First-principles data

The (110) surface of TiRhCu [I4mm] (6.7 Å film) was studied in DFT (PBEsol), where its surface energy equals 2.00 J/m². The (110) surface of Mg3BN3 [P4/mmm] (8.7 Å film) was studied in TPSS (remark: doubtful: it includes the strain energy of another functional's geometry), where its surface energy equals 0.74 J/m². Within r2SCAN meta-GGA, the (11-20) surface of Pt3Cu4Al [R3m] (4.1 Å film) is found to have a surface energy of 1.81 J/m². Within SevenNet-l3i5 (machine-learned potential), a rhombohedral CoCuAl3(11-20) slab [R3m] (d_slab = 8.2 Å) is found to have a surface energy of 1.07 J/m². The (100) surface of LaPdGa2Si [Imm2] (12.5 Å film) was studied in optB88-vdW (remark: doubtful: it includes the strain energy of another functional's geometry), where its surface energy equals 1.19 J/m². a hexagonal CaAuP(11-20) slab [P63/mmc] (d_slab = 8.5 Å) was studied in r2SCAN meta-GGA, where its surface energy equals 0.91 J/m². a rhombohedral MgCu2Se2(11-20) slab [R-3m] (d_slab = 7.8 Å) was studied in MACE-MPA-0 (machine-learned potential), where its surface energy equals 0.40 J/m². Within r2SCAN meta-GGA, a monoclinic CoNiInSb(100) slab [P21] (d_slab = 14.6 Å) is found to have a surface energy of 0.56 J/m².